r²SCAN+rVV10 gives H-covered Si(111) at 2.6 H atoms/nm², starting from the clean (2×2) reconstruction with adatoms and rest atoms (1.53 nm² cell) (remark: a rebuilt layer, which a real surface needn't reach; from a provisional projection) an ICOHP(H-Si), mean for added H bonded to 1 Si of -5.99 eV and a mean hydrogen–silicon bond order (ICOBI) for added hydrogen bound to 1 Si of 0.92.